HSE run on free-standing ML TiS3 with Ti incorporated on an interior S lattice site (remark: the same atoms are lower as another defect; may be a broken-symmetry spin state; such sites, shapes and spins missed their lab check) finished: total spin magnetisation (q = +1) = 1 μ_B
HSE06-D3(BJ)//r2SCAN+rVV10 with a CCSD(T) cluster correction run on H-covered Si(001)-2×1, reaction SiH3(g) + H* → SiH4(g) (abstraction by a radical) at a surface Ge atom next to Si, 2.36 nm² cell (remark: r2SCAN+rVV10 missed its lab check on barriers; no saddle was found) finished: overall reaction barrier, maximum energy rise from any state to a subsequent state, including product desorption = 0.28 eV
r2SCAN+rVV10 run on isolated slab with 12 metal-atom layers built from bulk ferroelectric Pca21 ZrO2 in the (100) orientation, without surface passivation, polar axis along [001] (remark: not checked against measurements) finished: in-plane surface stress τ in the direction of the 5.06 Å cell vector (positive in tension) = 0.86 N/m, in-plane surface stress normal to the 5.06 Å lattice vector (positive = tensile) = 0.78 N/m, shear surface stress along the 5.06 Å cell edge (absolute value) = 5.45 N/m
transition-state theory with Eckart tunneling on ωB97M-V//ωB97X-D3(BJ) run on gas-phase protolysis Rh(acac)3 + CH3OH → Rh(CH3O)(acac)2 + Hacac, Hacac: acetylacetone (enol), acac: acetylacetonate (remark: this method missed its lab check on rates; in ωB97M-V at 300 °C it's limited by the products' separation, so only an upper bound; a second search found a slower path, over a saddle) finished: log10 of the high-pressure-limit rate constant (cm³ molecule⁻¹ s⁻¹) at 100 °C = -28.0, log10 of the high-pressure-limit rate constant (cm³ molecule⁻¹ s⁻¹) at 200 °C = -23.5, log10 of the high-pressure-limit rate constant (cm³ molecule⁻¹ s⁻¹) at 300 °C = -20.8, log10 of the high-pressure-limit rate constant (cm³ molecule⁻¹ s⁻¹) at 400 °C = -19.4
ωB97M-V//ωB97X-D3(BJ) run on gas-phase dissociative electron attachment e⁻ + HfF4(SMe2) → HfF4⁻ + Me2S (remark: not checked against measurements) finished: Eth (thermochemical, 0 K) = 0.39 eV
r²SCAN run on amorphous InGaZnO4, O atom (bonded to 2 In and 1 Ga; 3.91 Å from the defect) at interstitial H (charge -1; as H on metal; nearest metals In at 1.8 Å, Zn at 2.0 Å, Ga at 2.9 Å, Ga at 3.0 Å and Ga at 3.2 Å) (remark: not checked against measurements; a learned potential made the glass; usually not the lowest form at this charge; includes a lasting rearrangement of the glass; without the cell's charged background, about 0.2 eV higher per unit of positive charge; with the core hole its sign may differ) finished: O 1s binding energy shift without final-state effects, relative to the O average in the defect-free film = -0.42 eV, initial-state contribution to the O 1s binding energy shift, referenced to the same atom with no defect present = 0.10 eV
PBEsol ΔSCF on r2SCAN+rVV10 geometries run on O-covered Ir(111) (0.25 ML, fcc sites, 2×2), C atom (in CH3; bonded to 3 H, and to O of the surface) of reacted AlMe2Cl (split into CH3AlCl (on Ir and O) and CH3 (on O)), adsorbed at an areal density of 0.98/nm² (remark: its lab check passed, but had no case like this; other products may be lower) finished: C 1s binding energy (referenced to the Fermi level, calibrated to one measured line) = 285.38 eV
PBE0-D3(BJ)//ωB97X-D3(BJ) run on gas-phase dissociative ionization e⁻ + Mo(CO)5(PMe3) → Mo(CO)4(PMe3) + CO⁺ + 2 e⁻ (remark: not checked against measurements) finished: Eth (thermochemical, 0 K) = 15.79 eV